Simulation summary

Calculations on Hf$_{3}$ZrTe$_{3}$S$_{2}$Se$_{3}$ [#8] with r²SCAN+D3(BJ) (remark: doubtful) yield a N(E) within ~0.4 eV of E$_{F}$ of 0.092 states/eV per atom.
With PBEsol, we obtain for a Fe$_{Co}$ center in HfCo$_{2}$ [#227] (on 1 of 16 sublattice sites) a N(E) within ~0.4 eV of E$_{F}$ of 1.235 states/eV per atom.
Calculations on a H$_{i}^{×}$ center in BeGeAs$_{2}$ [#156] (supercell of 36 atoms) with PBEsol yield a N(E) within ~0.4 eV of E$_{F}$ of 0.117 states/eV per atom.
Calculations on a Ti$_{Sc}$ center (site 3 of 3) in Sc$_{6}$InAlC$_{2}$ [#123] (on 1 of 18 sublattice sites) with PBEsol (remark: doubtful: the average over energy may be far from the value at the Fermi level itself, and can even change the other way) yield a N(E) within ~0.4 eV of E$_{F}$ of 0.336 states/eV per atom.
With PBE, we obtain for NiRu$_{3}$Si$_{8}$ [#221] (remark: doubtful) a N(E) within ~0.4 eV of E$_{F}$ of 0.492 states/eV per atom.
Calculations on a Bi$_{Se}$ center (site 3 of 4) in Hf$_{2}$ZrTiSe$_{8}$ [#164] (3.12% Bi-doped) with LDA yield a N(E) within ~0.4 eV of E$_{F}$ of 0.274 states/eV per atom.
Calculations on a Mn$_{Cu}$ center in CoNiCu [#156] (25% Mn-doped) with LDA yield a N(E) within ~0.4 eV of E$_{F}$ of 1.179 states/eV per atom, a spin polarisation of the electronic states near the Fermi level of -43.53 %, a total magnetic moment per cell of 11.2 Bohr magnetons and a largest local magnetic moment (spin contribution) of 2.937 Bohr magnetons.
With PBEsol, we obtain for V substituting for Hf (site 1 of 6) in Hf2CN [Pm] (16.7% V) a N(E) within ~0.4 eV of E$_{F}$ of 0.313 states/eV per atom.
With PBE, we obtain for a Ni$_{Pd}$ center in cubic Laves phase EuPd$_{2}$ (25% Ni-doped) (remark: doubtful) a N(E) within ~0.4 eV of E$_{F}$ of 1.472 states/eV per atom and a spin polarisation of the electronic states near the Fermi level of 68.49 %.
With PBE, we obtain for NbAs2 [I4/mmm] a N(E) within ~0.4 eV of E$_{F}$ of 0.440 states/eV per atom.
With optB86b-vdW, we obtain for a P$_{S}$ center (site 3 of 4) in Sn$_{2}$S$_{2}$SeTe [#156] (on 1 of 12 sublattice sites) a N(E) within ~0.4 eV of E$_{F}$ of 0.265 states/eV per atom.
Calculations on a Zn$_{Ga}$ center in ordered In$_{0.5}$Ga$_{0.5}$Bi [#115] (25% Zn-doped) with PBEsol yield a N(E) within ~0.4 eV of E$_{F}$ of 0.378 states/eV per atom.